{"formula": "AuNiSn", "case": "(001) surface slab, approx. thickness 12 Å, Sb instead of the outermost Sn", "xc": "PBEsol", "average nearest-neighbor distance [Å]": 2.647, "thickness between the outermost atoms [Å]": 9.973, "distance from a substituent to the closest unsubstituted atom of the slab [Å]": 2.735}
{"formula": "orthorhombic B4Fe2Mo(001) surface", "sg": "Immm", "case": "12.6 Å thick film", "xc": "PBE", "average nearest-neighbor distance [Å]": 1.949, "slab thickness d between the centres of the outermost atoms [Å]": 10.90, "minimum atomic pair distance r_min [Å]": 1.786}
{"formula": "rhombohedral BrMg2P(11-20) surface", "sg": "R3m", "case": "4.2 Å thick film", "xc": "PBE", "average nearest-neighbor distance [Å]": 2.449, "slab thickness d between the centres of the outermost atoms [Å]": 2.865, "minimum atomic pair distance r_min [Å]": 2.382}
{"formula": "BaNiS2", "sg": "P4/nmm", "case": "(100) surface, 4.3 Å film", "xc": "PBEsol", "average nearest-neighbor distance [Å]": 2.385, "slab thickness d between the centres of the outermost atoms [Å]": 2.467, "minimum atomic pair distance r_min [Å]": 2.191}
{"formula": "rock-salt InN", "sg": "Fm-3m", "case": "(001) surface, 14.1 Å film", "xc": "PBE", "average nearest-neighbor distance [Å]": 2.334, "slab thickness d between the centres of the outermost atoms [Å]": 11.72, "minimum atomic pair distance r_min [Å]": 2.326}
{"formula": "Ta", "sg": "Im-3m", "case": "(111) surface, 12.5 Å film", "xc": "PBE", "average nearest-neighbor distance [Å]": 2.751, "slab thickness d between the centres of the outermost atoms [Å]": 10.84, "minimum atomic pair distance r_min [Å]": 2.609}
{"formula": "orthorhombic Sn(100) surface", "sg": "Imma", "case": "5.8 Å thick film", "xc": "PBE", "average nearest-neighbor distance [Å]": 3.026, "slab thickness d between the centres of the outermost atoms [Å]": 2.691, "minimum atomic pair distance r_min [Å]": 3.026}
{"formula": "BP", "case": "(110) film, about 8 Å thick, with Sb for the outermost P", "xc": "LDA", "average nearest-neighbor distance [Å]": 1.944, "thickness between the outermost atoms [Å]": 7.466, "distance from a substituent to the closest unsubstituted atom of the slab [Å]": 2.163}